DFT results

| compound | space group | case | theory | remark | result |
|---|---|---|---|---|---|
| TiO2-II | Pbcn, #60 | neutral titanium vacancy defect, 24 atoms per supercell | PBEsol | - | net spin magnetic moment per cell 4 Bohr magnetons; largest atomic spin magnetic moment 0.541 Bohr magnetons |
| Bi2O2Se | I4/mmm, #139 | neutral bismuth vacancy defect, 25 atoms per supercell | optB86b-vdW | doubtful: the moment doesn't fit the electron count, so bands are partly filled on this k-mesh | net spin magnetic moment per cell 1.267 Bohr magnetons; largest atomic spin magnetic moment 0.130 Bohr magnetons |
| gamma-LiAlO2 | - | cobalt substituting for aluminum, substituted fraction x = 1/8 | WC | - | net spin magnetic moment per cell 4 Bohr magnetons; largest atomic spin magnetic moment 2.835 Bohr magnetons |
| ScAl2N3 | P-3m1, #164 | neutral hydrogen in an interstitial position, 36 atoms per supercell | r²SCAN | doubtful | net spin magnetic moment per cell 1 Bohr magnetons |
| SrI2 | Pnma, #62 | tellurium substituting for iodine (3-fold site), substituted fraction x = 1/16 | PBE+D3(BJ) | - | net spin magnetic moment per cell 1.002 Bohr magnetons; largest atomic spin magnetic moment 0.408 Bohr magnetons |
| Mg4SnSi3N8 | P-4, #81 | neutral magnesium vacancy defect (site 3 of 3), 32 atoms per supercell | PBEsol | - | net spin magnetic moment per cell 2 Bohr magnetons; largest atomic spin magnetic moment 0.301 Bohr magnetons |
| Na6Cl5Br | C2/m | neutral Na vacancy (next to 1 Br and 5 Cl), 36-atom cell | r²SCAN+D4 | - | net spin magnetic moment per cell 1 Bohr magnetons; largest atomic spin magnetic moment 0.250 Bohr magnetons |
| Ca2NH | P-3m1 | O substituting for N, 1 in 9 | PBE | doubtful | net spin magnetic moment per cell 0.334 Bohr magnetons; largest atomic spin magnetic moment 0.003 Bohr magnetons |
| ordered Si0.5Ge0.4375Sn0.0625 | Cm, #8 | neutral silicon vacancy defect (site 2 of 8), 48 atoms per supercell | PBE | doubtful | net spin magnetic moment per cell 0.219 Bohr magnetons; largest atomic spin magnetic moment 0.034 Bohr magnetons |
| ordered Sc0.75Al0.25N | R-3m, #166 | cadmium substituting for aluminum, substituted fraction x = 1/4 | PBE | doubtful | net spin magnetic moment per cell 0.326 Bohr magnetons; largest atomic spin magnetic moment 0.033 Bohr magnetons |
| α-GaF3 | - | neutral gallium vacancy defect, 32 atoms per supercell | r²SCAN | doubtful | net spin magnetic moment per cell 1 Bohr magnetons |
| HfTiO4 | Pmn21 | neutral Hf vacancy, 24-atom cell | PBE | - | net spin magnetic moment per cell 4 Bohr magnetons; largest atomic spin magnetic moment 0.819 Bohr magnetons |
| wurtzite InAs | - | oxygen substituting for arsenic, -2% (0001) epitaxial strain, dopant fraction 1/18 | LDA | doubtful | net spin magnetic moment per cell 0.215 Bohr magnetons; largest atomic spin magnetic moment 0.035 Bohr magnetons |
| In2ScGaO6 | R3, #146 | mercury substituting for indium (site 2 of 2), substituted fraction x = 1/8 | r²SCAN+rVV10 | - | net spin magnetic moment per cell 1 Bohr magnetons; largest atomic spin magnetic moment 0.151 Bohr magnetons |
| InAlO3 | R3c, #161 | cadmium substituting for indium, substituted fraction x = 1/8 | PBEsol+D3(BJ) | doubtful: the moment doesn't fit the electron count, so bands are partly filled on this k-mesh | net spin magnetic moment per cell 0.795 Bohr magnetons; largest atomic spin magnetic moment 0.064 Bohr magnetons |
| K2TaNbO6 | R3m, #160 | hafnium substituting for niobium, substituted fraction x = 1/4 | PBEsol | doubtful | net spin magnetic moment per cell 0.275 Bohr magnetons; largest atomic spin magnetic moment 0.025 Bohr magnetons |
| ordered Cd0.5Zn0.5O | P3m1, #156 | copper substituting for cadmium (site 1 of 3), substituted fraction x = 1/9 | LAK | doubtful: the cell isn't fully relaxed | net spin magnetic moment per cell 1.125 Bohr magnetons; largest atomic spin magnetic moment 0.761 Bohr magnetons |
| InGaSe2 | P-3m1 | neutral H interstitial, 32-atom cell | r²SCAN+D3(BJ) | doubtful: the moment doesn't fit the electron count, so bands are partly filled on this k-mesh | net spin magnetic moment per cell 0.667 Bohr magnetons; largest atomic spin magnetic moment 0.118 Bohr magnetons |
| Cu2InGaO4 | P-3m1 | neutral Cu vacancy, 32-atom cell | PBE | doubtful | net spin magnetic moment per cell 0.381 Bohr magnetons; largest atomic spin magnetic moment 0.123 Bohr magnetons |
| BaSnF6 | R-3 | In substituting for Sn, 1 in 4 | PBE+D3 | - | net spin magnetic moment per cell 1 Bohr magnetons; largest atomic spin magnetic moment 0.107 Bohr magnetons |
| SiO2 | P1, #1 | gallium substituting for silicon (site 4 of 4), substituted fraction x = 1/8 | PBE | - | net spin magnetic moment per cell 1 Bohr magnetons; largest atomic spin magnetic moment 0.183 Bohr magnetons |
| Si2CO6 | C2, #5 | neutral hydrogen in an interstitial position, 36 atoms per supercell | PBE | - | net spin magnetic moment per cell 1 Bohr magnetons; largest atomic spin magnetic moment 0.407 Bohr magnetons |
| LaGaSc2O6 | R3, #146 | neutral scandium vacancy defect (site 1 of 2), 40 atoms per supercell | PBE | - | net spin magnetic moment per cell 3 Bohr magnetons; largest atomic spin magnetic moment 0.325 Bohr magnetons |
| ordered Hf0.75Zr0.25O2 | Amm2, #38 | lanthanum substituting for hafnium (site 2 of 2), substituted fraction x = 1/6 | PBEsol | - | net spin magnetic moment per cell 1 Bohr magnetons; largest atomic spin magnetic moment 0.342 Bohr magnetons |